First-principles data

NiAl (CsCl prototype), Σ3 (111)[1-10] symmetric tilt grain boundary, W on Al site, Γ = 1/0.57 atoms/nm² / GGA-PBEsol (remark: not checked against measurements) / min E_seg vs. substitutional solute in bulk NiAl (E_seg < 0: segregation favored): -0.67 eV
P substituting for Ni at the coincidence interface of NiAl(110) with bcc Ta(110), interfacial solute density of one atom per 0.70 nm², 2:3 surface cells in coincidence at 0°, tantalum layer strained by 0.1% and 0.1% / GGA-PBEsol (remark: not checked against measurements; an idealized interface, with no sites tried inside the Ta; the solute relaxes over 1 Å off that site) / min E_seg vs. substitutional solute in bulk NiAl (E_seg < 0: segregation favored): -2.18 eV
P_Al substitutional defect at the coincidence-site interface of NiAl(110) and cubic (3C) SiC(111) with Si termination, areal solute density 1/1.16 nm⁻², commensurate 10:14 surface cells, θ = 10.9°, ε(SiC) = 1.4%, -0.6% / RPBE (remark: not checked against measurements; an idealized interface, with no sites tried inside the SiC) / min E_seg vs. substitutional solute in bulk NiAl (E_seg < 0: segregation favored): -1.05 eV
Ti substituting for Ni at the coincidence interface of NiAl(110) with O-terminated α-quartz SiO2(0001), one solute atom per 1.74 nm², matched at 15:8 surface cells, rotated by 30°, SiO2 strained by 2.9% and 0.8% / r²SCAN (remark: not checked against measurements; an idealized interface, with no sites tried inside the SiO2; the partner has distorted) / min E_seg vs. substitutional solute in bulk NiAl (E_seg < 0: segregation favored): -2.99 eV
Si-for-Al substitution at the coincidence-type interphase boundary between (110)-oriented NiAl and (0001)-oriented Ru, substituting on the most open Al site, one solute atom per 0.93 nm², matched at 8:15 surface cells, rotated by 30°, Ru strained by -0.2% and -2.2% / r²SCAN (remark: not checked against measurements; an idealized interface, with no sites tried inside the Ru) / energy change on moving the solute from a substitutional site in bulk NiAl to the segregation site: -0.23 eV
P in place of Al at the NiAl(110) / TaN(0001) (WC-type, Ta-terminated) coincidence interface, substituting at the most open Al lattice site, areal density one solute per 1.51 nm², 13:20 cell matching, rotation angle 16.1°, TaN in-plane strains of 1.5% and -0.6% / r²SCAN (remark: not checked against measurements; an idealized interface, with no sites tried inside the TaN) / energy change on moving the solute from a substitutional site in bulk NiAl to the segregation site: -0.76 eV
Si substituting for Ni at the coincidence interface of NiAl(110) with two sheets of graphene, substituting on the most compressed Ni site, one solute atom per 1.04 nm², matched at 9:20 surface cells, rotated by 30°, graphene strained by 0.8% and -1.2% / r²SCAN+rVV10 (remark: not checked against measurements; an idealized interface, with no sites tried inside the graphene; a lower, rearranged form isn't counted) / energy change on moving the solute from a substitutional site in bulk NiAl to the segregation site: -0.58 eV